DFT results

RPA@r2SCAN predicts that TiCoPtAl in I-4m2 has a formation energy of -0.76 eV per atom.
GGA-PBEsol predicts that Ga3AlAs2Sb2 in Pmm2 has a formation energy of -0.19 eV per atom.
MACE-MPA-0 (machine-learned potential) gives Y4NS3 in Cmmm a formation energy of -1.91 eV per atom.
BLYP predicts that Br2 Cl3 In3 Na2 in No. 8 has a formation energy of -1.50 eV per atom.
DFT-LDA gives Cd1 Hg1 Te3 Zn1 in No. 44 a formation energy of -0.30 eV per atom.
DFT-LDA gives Pb2GeSn in P3m1 a formation energy of 0.19 eV per atom.
HSE06 hybrid DFT gives FeBi2 in Pnnm (remark: doubtful: the cell isn't fully relaxed) a formation energy of 0.21 eV per atom.
MACE-MPA-0 (machine-learned potential) gives Cd7Se4Te3 in R3m a formation energy of -0.40 eV per atom.